DFT results

Pb2Bi2S3Po2 [P-3m1], selenium-on-polonium substitution, 1 of 8 replaced by rVV10 → calculated largest E_g near the Fermi energy 0.219 eV, calculated E_LUMO − E_HOMO 0.219 eV
3R-ScCuO2, (11-20) surface, 6.4 Å thin film by DFT (r2SCAN) → surface energy per unit area 1.15 J m-2
ordered Ga0.2Al0.8P0.8As0.2 [I-4], antimony-on-phosphorus substitution, 1 of 16 replaced by PET-OMat-S (machine-learned potential) → substitution energy 1.25 eV
CrWCN [P3m1], (11-20) surface, 4.2 Å thin film by DFT (r2SCAN) (remark: doubtful: it includes the strain energy of another functional's geometry) → surface energy per unit area 3.21 J m-2
MnAuAg [I4mm] by MS-PBEl → total magnetic moment per atom 1.40 μB per atom
HfTaS2Se2 [C2/m], bromine-on-sulfur substitution, 1 of 12 replaced by DFT (LDA) → electronic DOS in a window of about ±0.4 eV centered on the Fermi energy 0.327 states/eV per atom
BaPd5Au7 [C2], neutral vacant gold site (next to 8 Au, 1 Ba and 5 Pd), 26-atom cell, chemical potentials of the pure elements by PET-OMat-S (machine-learned potential) → formation enthalpy 0.74 eV
Ti6VMoC4 [R3m], neutral oxygen interstitial, 24-atom supercell by DFT (LDA) → electronic DOS in a window of about ±0.4 eV centered on the Fermi energy 0.695 states/eV per atom
Ag2HgSnSe2Te2 [Fmm2] by OFR2 → electronic DOS in a window of about ±0.4 eV centered on the Fermi energy 0.156 states/eV per atom
Pb3Sn2SeTe4 [Imm2], (100) surface, 8.9 Å film by CHGNet 0.3.0 (machine-learned potential) → surface energy per unit area 0.14 J m-2
Ca3Al2As4 [C2/c] by r²SCAN0 → calculated largest E_g near the Fermi energy 2.588 eV, calculated E_LUMO − E_HOMO 2.588 eV
HfSn3S8 [Pm], antimony-on-tin substitution (site 2 of 3), 1 of 6 replaced by HSE06+D3(BJ) → calculated E_LUMO − E_HOMO 0.000 eV
Au5Sn [R32], V substituting for Au (next to 9 Au and 3 Sn), 1 in 20 by DFT (r2SCAN) → electronic DOS in a window of about ±0.4 eV centered on the Fermi energy 0.364 states/eV per atom, electron spin polarization in an energy window around E_F 20.04 %, total spin magnetic moment of the cell 3.207 μ_B, largest on-site spin moment 2.800 μ_B
Ba2LaRuO6 [P-1], silicon-on-ruthenium substitution, 1 of 4 replaced by r²SCAN+D3(BJ) (remark: not the ground state) → calculated largest E_g near the Fermi energy 0.655 eV, calculated E_LUMO − E_HOMO 0.000 eV
YLuO3 [R-3] by DFT (r2SCAN) → mean atomic volume 14.1 Å³/atom
K2Mg2Si2O7 [P-31m] by r²SCAN+rVV10 → calculated band gap 6.08 eV